Calculated properties

With scalar-relativistic MP2, we obtain for the selenium–barium neutral-atom pair in isolation (lowest electronic state found, classical scattering by the repulsive part of the potential, by centre-of-mass energy) (remark: not checked against measurements) a momentum-transfer cross section at 100 eV of 5.48 Å² and a momentum-transfer cross section at 300 eV of 3.35 Å².
With scalar-relativistic CCSD(T), we obtain for the scandium–ruthenium neutral-atom pair in isolation (lowest electronic state found, classical scattering by the repulsive part of the potential, by centre-of-mass energy) (remark: not checked against measurements; less sure, as one determinant describes the pair poorly) a momentum-transfer cross section at 100 eV of 3.64 Å², a momentum-transfer cross section at 300 eV of 2.37 Å², a momentum-transfer cross section at 1000 eV of 1.33 Å² and a momentum-transfer cross section at 3000 eV of 0.671 Å².
With scalar-relativistic r2SCAN, we obtain for the silicon–titanium neutral-atom pair in isolation (lowest electronic state found, classical scattering by the repulsive part of the potential, by centre-of-mass energy) (remark: not checked against measurements) a momentum-transfer cross section at 100 eV of 3.16 Å², a momentum-transfer cross section at 300 eV of 1.83 Å², a momentum-transfer cross section at 1000 eV of 0.808 Å² and a momentum-transfer cross section at 3000 eV of 0.359 Å².
Calculations on the lanthanum–mercury neutral-atom pair in isolation (lowest electronic state found, classical scattering by the repulsive part of the potential, by centre-of-mass energy) with scalar-relativistic r2SCAN (remark: not checked against measurements) yield a momentum-transfer cross section at 100 eV of 5.98 Å², a momentum-transfer cross section at 300 eV of 3.91 Å², a momentum-transfer cross section at 1000 eV of 2.31 Å² and a momentum-transfer cross section at 3000 eV of 1.30 Å².
With scalar-relativistic MP2, we obtain for the lithium–rhodium neutral-atom pair in isolation (lowest electronic state found, classical scattering by the repulsive part of the potential, by centre-of-mass energy) (remark: not checked against measurements) a momentum-transfer cross section at 100 eV of 1.86 Å², a momentum-transfer cross section at 300 eV of 1.00 Å², a momentum-transfer cross section at 1000 eV of 0.444 Å² and a momentum-transfer cross section at 3000 eV of 0.175 Å².
With scalar-relativistic r2SCAN, we obtain for an isolated pair of neutral Mg and Sn atoms (lowest electronic state found, classical scattering by the repulsive part of the potential, by centre-of-mass energy) (remark: not checked against measurements) a momentum-transfer cross section at 100 eV of 3.76 Å², a momentum-transfer cross section at 300 eV of 2.27 Å², a momentum-transfer cross section at 1000 eV of 1.12 Å² and a momentum-transfer cross section at 3000 eV of 0.530 Å².
Calculations on an isolated pair of neutral Zn and Zr atoms (lowest electronic state found, classical scattering by the repulsive part of the potential, by centre-of-mass energy) with scalar-relativistic PBE0 (remark: not checked against measurements) yield a momentum-transfer cross section at 100 eV of 4.09 Å², a momentum-transfer cross section at 300 eV of 2.51 Å², a momentum-transfer cross section at 1000 eV of 1.40 Å² and a momentum-transfer cross section at 3000 eV of 0.746 Å².
Calculations on the titanium–chromium neutral-atom pair in isolation (lowest electronic state found, classical scattering by the repulsive part of the potential, by centre-of-mass energy) with scalar-relativistic PBE0 (remark: not checked against measurements) yield a momentum-transfer cross section at 100 eV of 2.83 Å², a momentum-transfer cross section at 300 eV of 1.78 Å², a momentum-transfer cross section at 1000 eV of 0.978 Å² and a momentum-transfer cross section at 3000 eV of 0.477 Å².
With scalar-relativistic MP2, we obtain for an isolated pair of neutral Se and Ir atoms (lowest electronic state found, classical scattering by the repulsive part of the potential, by centre-of-mass energy) (remark: not checked against measurements) a momentum-transfer cross section at 100 eV of 4.71 Å², a momentum-transfer cross section at 300 eV of 3.14 Å², a momentum-transfer cross section at 1000 eV of 1.78 Å² and a momentum-transfer cross section at 3000 eV of 0.990 Å².
Calculations on the manganese–iron neutral-atom pair in isolation (lowest electronic state found, classical scattering by the repulsive part of the potential, by centre-of-mass energy) with scalar-relativistic r2SCAN (remark: not checked against measurements) yield a momentum-transfer cross section at 100 eV of 2.85 Å², a momentum-transfer cross section at 300 eV of 1.81 Å², a momentum-transfer cross section at 1000 eV of 1.00 Å² and a momentum-transfer cross section at 3000 eV of 0.531 Å².
With scalar-relativistic r2SCAN, we obtain for an isolated pair of neutral Ar and Ti atoms (lowest electronic state found, classical scattering by the repulsive part of the potential, by centre-of-mass energy) (remark: not checked against measurements) a momentum-transfer cross section at 100 eV of 3.46 Å², a momentum-transfer cross section at 300 eV of 1.96 Å², a momentum-transfer cross section at 1000 eV of 0.941 Å² and a momentum-transfer cross section at 3000 eV of 0.421 Å².
Calculations on the sulfur–copper neutral-atom pair in isolation (lowest electronic state found, classical scattering by the repulsive part of the potential, by centre-of-mass energy) with scalar-relativistic CCSD(T) (remark: not checked against measurements) yield a momentum-transfer cross section at 100 eV of 2.92 Å², a momentum-transfer cross section at 300 eV of 1.77 Å² and a momentum-transfer cross section at 1000 eV of 0.939 Å².